Task: estimate the PBEsol+DMFT result for TaMnIrAl in #216 (uniaxial [111] strain of -0.75%).
Answer: largest lasting moment of a d shell in the paramagnet 0.079 μB and largest instantaneous moment of a d shell 1.700 μB

Q: What does r2SCAN meta-GGA give for BaTiF6 in #166?
A: The lowest optical phonon at the zone centre (negative if imaginary) is -38.36 cm⁻¹, the mean electronic relative permittivity is 2.530, the long-wavelength refractive index (mean over directions) is 1.591 and the birefringence (extraordinary less ordinary index) is 0.043.

Q: What does HSE06 hybrid DFT give for ZrAuHg4 in P6/mmm?
A: The density of states within about 0.2 eV of the Fermi level is 0.406 states/eV per atom.

Q: What does GAM give for InGa2P3 in #119 (P = 2 GPa) (remark: without LO-TO splitting)?
A: The top optical phonon is 366 cm-1.

Q: What does MACE-MPA-0 (machine-learned potential) give for HfTiGe2O8 in #82?
A: The volume is 10.1 Å³/atom.

Q: What does GAM give for TlPN2 in #227 (at the lattice parameters of CsPN2) (remark: without LO-TO splitting)?
A: The top optical phonon is 1129 cm-1.

Task: estimate the GGA-PBEsol result for CsVCl6 in #216.
Answer: shear modulus (Hill average) 2.00 GPa, Young's modulus (Hill average) 5.42 GPa, elastic constant C11 7.83 GPa, elastic constant C12 5.36 GPa and elastic constant C44 2.77 GPa

Q: What does SOGGA11 give for TaMoNiAl in #216?
A: The lowest optical phonon at the zone centre (negative if imaginary) is 155.8 cm⁻¹.

Q: What does GGA-PBEsol give for BaTlO6I in #149?
A: The volume is 16.6 Å³/atom.

Task: estimate the r2SCAN+D3(BJ)-ATM result for SrGeTeO6 in #149 (remark: without LO-TO splitting).
Answer: top optical phonon 719 cm-1

Q: What does PET-OMat-S+D3(BJ) (machine-learned potential) give for Na2CdSiSe4 in #82 (remark: doubtful: it relaxed to a cell whose proportions differ from the given one's by over 8%)?
A: The lowest optical phonon at the zone centre (negative if imaginary) is 48.75 cm⁻¹.

Task: estimate the GGA-PBEsol result for MgCdO2 in I-42d (remark: doubtful).
Answer: static permittivity 8.3

Q: What does mBEEF give for Cd2SnSiP4 in I-4 (+2.4% biaxial strain in the (110) plane)?
A: The volume is 24.1 Å³/atom.

Q: What does GGA-PBEsol give for Ru3AgCu2 in #123?
A: The density of states within about 0.2 eV of the Fermi level is 1.415 states/eV per atom, the shear modulus (Hill average) is 60.78 GPa, the Young's modulus (Hill average) is 167.3 GPa, the elastic constant C11 is 302.1 GPa, the elastic constant C12 is 243.5 GPa and the elastic constant C13 is 179.6 GPa.

Task: estimate the PET-MAD-S 1.6 (machine-learned potential) result for Ba4Zn5Bi in #12 (remark: doubtful: the cell and its end members may not have kept one structure).
Answer: energy of mixing from Ba2Zn3 and Ba2Bi3 in the Immm structure -11.38 meV/atom

Q: What does r2SCAN meta-GGA give for SrSnSO6 in #149 (remark: doubtful)?
A: The hole mass (harmonic mean over directions) is 4.584 m_e.

Q: What does PBEsol+U give for tetragonal SrSnO3 in I4/mcm?
A: The highest zone-centre vibration of the computed cell is 729.2 cm⁻¹.

Task: estimate the PET-MAD-S 1.6 (machine-learned potential) result for Si2CSn in #42 ((001)-plane biaxial strain: +3.6%, cell clamped out of plane).
Answer: energy relative to the unstrained cell 33.46 meV/atom and mean in-plane stress, positive in tension 7.492 GPa

Q: What does GGA-PBEsol give for CuNiAuIn2 in #8?
A: The density of states within about 0.4 eV of the Fermi level is 0.418 states/eV per atom and the highest zone-centre vibration of the computed cell is 240.0 cm⁻¹.

Q: What does GGA-PBEsol give for Ru2W3C2N3 in P-6m2?
A: The energy of formation is 0.09 eV/atom.

Task: estimate the GGA-PBEsol result for Cd2V2O7 in C2/m.
Answer: bulk modulus 94 GPa

Q: What does r2SCAN meta-GGA give for SrCu2SiSe2Te2 in C2 (on the lattice of BaCu2SiSe2Te2) (remark: without LO-TO splitting)?
A: The top optical phonon is 392 cm-1.

Task: estimate the PET-OMat-S (machine-learned potential) result for HgZn4Te5 in #160.
Answer: energy of formation -0.40 eV/atom

Q: What does HSE06 hybrid DFT give for V5Pd in Cmmm (-2.25% uniaxial strain along [001])?
A: The calculated band gap is 0.00 eV.

Task: estimate the HSE06 hybrid DFT result for HfZrCu in #123.
Answer: volume 19.3 Å³/atom

Q: What does r2SCAN meta-GGA give for Cu2ZnSnS4 in I-42m (+2.25% uniaxial strain along [100], other dimensions held)?
A: The mean distance to the nearest neighbour is 2.338 Å, the shortest distance from S to its first shell of neighbours is 2.313 Å and the longest distance from S to its first shell of neighbours is 2.454 Å.

Q: What does DFT-LDA give for MgPtSi in #129 (at the lattice parameters of MgNiSi)?
A: The density of states within about 0.2 eV of the Fermi level is 0.347 states/eV per atom.

Q: What does r2SCAN meta-GGA give for Lu2Sc2S4Br3Cl in #42 (remark: doubtful: it includes the strain energy of another functional's geometry)?
A: The energy of formation is -2.26 eV/atom.

Q: What does HSE06 hybrid DFT give for In4P3As in #156?
A: The calculated smallest direct gap is 1.035 eV and the hole mass (harmonic mean over directions) is 0.179 m_e.

Q: What does DFT-LDA give for YSi2 in #191?
A: The density of states within about 0.2 eV of the Fermi level is 0.579 states/eV per atom and the mean Fermi velocity is 6.937 10⁵ m/s.

Q: What does HSE06 hybrid DFT give for Nb4WCr in #123?
A: The volume is 16.4 Å³/atom.

Task: estimate the SevenNet-0 (machine-learned potential) result for Zn2Hg2SeS3 in #1.
Answer: lowest optical phonon at the zone centre (negative if imaginary) 21.89 cm⁻¹